First-principles data

formula  space group  system  theory  remark  result
spinel Na2MoO4  -  -1% uniaxial strain along [001]  PBEsol  -  directionally averaged hole effective mass (harmonic mean) 7.295 m_e; E_strained − E_unstrained 0.345 meV per atom; axial stress under uniaxial loading (tensile positive) -0.927 GPa
HfSn3S3Se5  Pm, monoclinic  -2.25% biaxial strain in the (001) plane, other dimensions held  r²SCAN0  doubtful: the step to a band edge, which was taken from another method's bands, may not hold here  calculated band gap Eg 0.95 eV